DFT results

Q: What does MACE-MPA-0 (machine-learned potential) give for the (010) facet of Ni4 Pt3 [Immm, no. 71] (film 7.1 angstroms in thickness)?
A: The surface energy is 2.14 J/m2.

Task: estimate the r2SCAN0 result for Ba2V3O9 [P21].
Answer: calculated gap between filled and empty levels 4.152 eV and largest spin moment on one atom 0.817 μB

Q: What does PBEsol give for the (110) surface of MgHfNiZn [F-43m] (6.7 Å film)?
A: The work function is 4.11 eV.

Task: estimate the HSE06 result for a (11-20)-oriented film of In4 N1 P3 (around 10 angstroms thick, outermost phosphorus swapped out for arsenic).
Answer: electron affinity 4.17 eV

Q: What does r2SCAN give for C1 N5 Nb1 Zr5 [P4/mmm, no. 123]?
A: The density of states within about 0.4 eV of the Fermi level is 0.278 states/eV per atom.

Task: estimate the PBEsol result for the (11-20) surface of Nb4AlGeC2 [P-6m2] (4.7 Å film).
Answer: surface energy 2.63 J/m2

Task: estimate the r2SCAN result for FrCs3H4O4 [P1] (remark: doubtful).
Answer: hole mass (harmonic mean over directions) 2.471 m_e

Q: What does r2SCAN give for the P_{O} defect (6-fold site) in A-type Y2O3 (on 1 of 18 sublattice sites)?
A: The lattice constant a is 3.696 Å, the lattice constant c is 5.961 Å, the mean distance from the doped site to its 6 nearest neighbours is 2.752 Å and the change in volume per atom is 4.221 %.

Q: What does HSE12s give for Sc4GeAs2Se [P2/m]?
A: The density of states within about 0.4 eV of the Fermi level is 0.146 states/eV per atom.

Q: What does r2SCAN+rVV10 give for the Li_{Be} defect in Be1 N2 O1 Sr3 [P4/mmm, no. 123] (on 1 of 4 sublattice sites)?
A: The substitution energy is 2.92 eV.

Q: What does r2SCAN+D3(BJ) give for a neutral Ti vacancy (site 3 of 3) in W3Ti5Si8 [Pmm2] (32-atom cell)?
A: The density of states within about 0.4 eV of the Fermi level is 0.499 states/eV per atom.

Task: estimate the TPSS result for the I_{Te} defect (next to 3 Mo) in Mo1 Te4 W1 [P-6m2, no. 187] (on 1 of 16 sublattice sites).
Answer: calculated widest gap near the Fermi level 0.565 eV and calculated gap between filled and empty levels 0.000 eV